DFT results

Crystal, Space group, Case, Theory, Remark, Result
the gas-phase ligand exchange HfI4 + SiH2Cl2 → HfClI3 + SiH2ClI, -, -, transition-state theory with Eckart tunneling on PW6B95-D3(BJ)//ωB97X-D3(BJ), not checked against measurements, log₁₀ of the second-order rate constant (cm³ molecule⁻¹ s⁻¹) in the infinite-pressure limit at 100 °C -24.6; log₁₀ of the second-order rate constant (cm³ molecule⁻¹ s⁻¹) in the infinite-pressure limit at 200 °C -22.5; log₁₀ of the second-order rate constant (cm³ molecule⁻¹ s⁻¹) in the infinite-pressure limit at 300 °C -21.0; log₁₀ of the second-order rate constant (cm³ molecule⁻¹ s⁻¹) in the infinite-pressure limit at 400 °C -20.0
the gas-phase silylation TiI4 + Si2H6 → Ti(SiH3)I3 + SiH3I, -, -, CCSD(T)//ωB97X-D3(BJ), "not checked against measurements; its basis overbinds saddles with such heavy atoms, so the barrier is probably too low", ΔH‡(298 K) relative to separated reactants on the singlet surface 157.2 kJ mol⁻¹
Hf0.5Zr0.5O2 (Pca2₁) doped with Ce at 6.25% of the cation sublattice, -, "ε = +2% (biaxial), (111) film, Hf15Zr15Ce2O64 SQS supercell, uniform P reversal, oxygen moving across the cation planes via a Pbcm structure", r²SCAN, not checked against measurements, "activation barrier for ferroelectric switching 171.9 meV per formula unit; relative energy of the reversed state (initial state = 0, dopants not redistributed) -6.6 meV per formula unit; ½ΔP on switching, c-axis component 74.1 μC/cm2"
aqueous cleavage of the Si-N bond of Si(NH2)3-NH2 (a cluster model of silicon nitride) by water (helped by acetic acid), -, "3 additional explicit water molecules, 1 M etchant, associative mechanism", PBE0-D3(BJ)/SMD//B3LYP-D4, this method missed its lab check, "ΔG_RC relative to isolated reactants (T = 25 °C) -12.0 kJ mol⁻¹; activation free energy from the separated reactants to the first transition state (Si–O bond formation) at 25 °C 18.5 kJ mol⁻¹; Gibbs free energy at 25 °C of adduct intermediate Int1 referenced to the infinitely separated reactants -12.6 kJ mol⁻¹; second-intermediate free energy referenced to the free reactants (adduct, 25 °C) -16.7 kJ mol⁻¹; Gibbs free energy of the third intermediate (adduct) relative to the separated reactants at 25 °C -23.6 kJ mol⁻¹; G_rel of the 3rd TS (H transfer, T = 25 °C, zero at separated reactants) -17.0 kJ mol⁻¹"
monoclinic HfO2, -, "carbon at the oxygen position, 4-coordinate O site, mean O–Hf bond length 2.20 Å, spin-only moments 1 μB (charge -1) and 0 μB (charge -2)", DD-r2SCAN, "one charge is never the lowest (negative U); such barriers missed their lab check, and real ones can be far lower", "E_b,n (classical, CC diagram, q = -1 before capture) 1.08 eV; Marcus barrier for electron capture in charge state -1 1.05 eV"
Ta(CH3O)3N adsorbed on the nitrogen-terminated (10-11) face of epsilon-phase TaN, -, -, rev-vdW-DF2, -, Ta-N bond length of the adsorbed species 1.94 angstrom
Co at the Σ19 (331)[1-10] symmetric tilt grain boundary in fcc Cu, -, "most stable site, one solute atom per 1.11 nm²", r²SCAN, -, "d_min(Co-Cu) at the Co solute 2.45 angstrom; Bader charge on the Co solute atom 0.20 e; atomic magnetic moment of the Co solute, Hirshfeld partitioning 1.85 Bohr magnetons; V_Voronoi of the Co solute 11.6 Å^3"
splitting of surface-bound Si2Cl6 into adsorbed SiCl2SiCl3 and one chlorine adatom on the silicon-terminated (111) face of CoSi2 precovered with 2.7 cobalt atoms per square nanometer, -, in-plane cell area 1.12 nm², harmonic transition-state theory on rev-vdW-DF2, this method missed its lab check on clean surfaces' barriers; an adsorbate has partly split; DFT didn't follow the whole path; the saddle is mainly another motion than the bond's breaking, "log10 of the reverse rate constant in s⁻¹ at 300 °C, per site at unit coverages -2.7"
the Al vacancy on Al/Cu-terminated θ-CuAl2(101), -, top atoms shifted to the lowest form found in the cut's own cell, PBEsol + transition-state theory with r2SCAN vibrations, the same calculation in r2SCAN missed its lab check on pure metals' adatoms; its lowest form is Al vacancy plus Al on Cu's site plus Cu on Al's site; this form of the face wouldn't be stable in equilibrium; the path runs obliquely to this direction, "log10 D_defect (cm²/s) at 300 °C, ⊥ [-1-11] -7.4"
intermediate in the Rh(SiHCl2)(CO)2 + HCl channel of the gas-phase RhCl(CO)2 + SiH2Cl2 reaction, -, "singlet, Rh–Cl not yet broken, Rh–Si already formed, no other reacting bond present", ωB97X-D3(BJ), -, interatomic distance R(Rh-Cl) for the bond cleaved during the reaction 2.32 angstrom; Mayer bond order (MBO) of the Rh–Cl bond cleaved during the reaction 0.92; interatomic distance R(H-Si) for the bond cleaved during the reaction 2.03 angstrom; Mayer bond order (MBO) of the H–Si bond cleaved during the reaction 0.20; rhodium–silicon distance for the bond that the reaction forms 2.27 angstrom; Mayer bond order (MBO) of the Rh–Si bond created during the reaction 0.99
amorphous InGaZnO4 (cooled at 3 K/ps), -, "O atom (bonded to 1 In, 2 Ga and 1 Zn; 2.71 Å from the defect) at an O vacancy (charge 0; the missing O was bonded to 3 In and 1 Zn; nearest metals In at 1.4 Å, In at 2.0 Å, In at 2.7 Å, Zn at 2.7 Å and Ga at 3.1 Å)", r²SCAN, not checked against measurements; a learned potential made the glass; it may ionize in a larger cell; with the core hole its sign may differ, "initial-state O 1s binding energy relative to the average for oxygen in the defect-free film 0.42 eV; O 1s BE shift (initial state only, same atom, defective minus pristine) 0.37 eV"
monoclinic ZrO2, P21/c, "As on Zr's site, charge -1, no free-carrier scattering, 1e20 defects/cm³, averaged over directions", HSE06 (partly with r2SCAN force constants) + T-matrix and Boltzmann transport, the same calculation in r2SCAN missed its lab check on dopants that give free carriers; the defect's scattering is probably a little low; the host's anharmonic force constants fit less well than usual, lattice thermal conductivity at room temperature with a boundary scattering length of 20 nm 4.72 W m-1 K-1; lattice thermal conductivity at room temperature with a boundary scattering length of 100 nm 6.93 W m-1 K-1; lattice thermal conductivity at room temperature with a boundary scattering length of 1000 nm 9.25 W m-1 K-1
gas-phase SnH3I fragmenting into SnH3 and atomic iodine, -, -, r2SCAN-D4//ωB97X-D3(BJ), not checked against measurements, 0 K bond dissociation energy 2.72 eV
Cu solute atom in the Σ7 (321)/[-111] symmetric tilt GB in face-centred cubic Al, -, solute coverage of one atom per 1.19 nm², r²SCAN, not checked against measurements, "E_seg^FS (substitutional site in bulk Al → most stable site on either fracture surface, negative = bound) -0.14 eV"
reaction Ru(chd)(CO)3* + O* → Ru(cyclo[CH2CHCHCHCHCH])(CO)3* + OH* on Ru(0001), -, "chd: 1,3-cyclohexadiene", harmonic transition-state theory on r2SCAN+rVV10//rev-vdW-DF2, the same calculation in rev-vdW-DF2 missed its lab check on barriers, "log10 of the site-normalized forward rate constant in s⁻¹ at unit coverages, 200 °C -5.2; log10 of the site-normalized forward rate constant in s⁻¹ at unit coverages, 300 °C -2.1; log10 of the site-normalized forward rate constant in s⁻¹ at unit coverages, 400 °C 0.2; log10 of the reverse rate constant in s⁻¹ at 300 °C, per site at unit coverages -0.9"
dried a-SiO2 substrate with strained Si exposed at the surface and free OH at 1.4 groups/nm², -, "AsH3 adsorbed, A = 1.45 nm² per cell", r2SCAN+rVV10, not checked against measurements; one patch of a glass that a learned potential made; the slab has a lower form, "molecular E_ads, negative for exothermic adsorption -0.40 eV"
β-Si3N4, -, "complex of an interstitial oxygen atom and germanium at the silicon position, charge -1, spin 1/2, about C1 symmetry, nucleus: Si with 1 O at 1.76 Å and 4 N at 1.77 to 1.90 Å, 1.76 Å from the atom with the most spin", PBEsol on HSE06 geometries, this charge is never the stable one, net spin within the atom's Voronoi cell -0.008 electrons
LaF3 surface with (0001) orientation, -, "ligand transfer F* + Al(CH3)3 → CH3* + AlF(CH3)2, which hands CH3 to a top La atom (originally bonded to 9 F), surface area of 1.33 nm² per cell", r2SCAN+rVV10, -, "carbon-lanthanum distance in the transition-state geometry, for the bond that forms 2.62 angstrom; aluminum-fluorine distance in the transition-state geometry, for the bond that forms 1.77 angstrom; interatomic Al-C distance in the activated complex (bond cleaved by the reaction) 2.78 angstrom; F-La interatomic distance at the saddle point, shorter of two bonds the reaction breaks 2.55 angstrom; F-La distance at the transition state, a bond that the reaction breaks, longer of two 2.59 angstrom; lower bound on the imaginary-mode wavenumber of the transition state 180 cm⁻¹"
HCN on the Al-terminated (100) surface of RuAl, -, -, RPBE//rev-vdW-DF2, the same calculation in rev-vdW-DF2 missed its lab check, "chemisorption or physisorption energy (negative if bound) -0.80 eV; formation energy (gas-phase references: CH4, NH3, H2) 2.40 eV"
Si dangling bond (backed by two Si and one O) with As in place of the Si near the interface of HfO2/SiO2 on Si(001), -, "depth 0.6 Å in the Si, upper (001) face against SiO2, interface 1", HSE, one site in one model, "spin-only total magnetic moment of the supercell, charge state 0 0.00 Bohr magnetons; As–O bond length, the shortest bond of the As atom, in charge state 0 1.828 angstrom; IAO charge on the arsenic atom (q = 0) 0.37 e"
the reactant complex of the gas-phase reaction HF + Si(OH)(OSiH3)3 → H2O + SiF(OSiH3)3, -, singlet; second reactant: a molecular model of a lone silanol; surface modeled: silica, r2SCAN-D4//ωB97X-D3(BJ), not checked against measurements, relative enthalpy ΔH at 298 K (isolated reactants taken as zero) -34.0 kJ mol⁻¹
reaction SnHF2(g) + e⁻ → SnF2⁺(g) + H⁻(g) + e⁻, -, -, r2SCAN-D4//ωB97X-D3(BJ), not checked against measurements, thermodynamic threshold energy at 0 K 11.15 eV
L12 ScGa3, -, r2SCAN-relaxed structure, LAK, -, "resistivity–mean free path product, constant-λ approximation 9.78 ×10⁻¹⁶ Ω m²"
Ir, Fm-3m, "free-standing 0.45 nm diameter [110] nanowire, 3 atoms per repeat", PBEsol on rescaled r2SCAN geometries, not checked against measurements; the relaxation wasn't fully converged, energy ΔE above the bulk crystalline phase (T = 0 K) 2.814 eV/atom; excess energy normalized by the nominal surface area at 0 K 3.57 J m-2